TASK run on RbNa2Sc3Se6 (rubidium sodium scandium selenide) in No. 8 (remark: doubtful) finished: electron effective mass m* = 0.95 m_e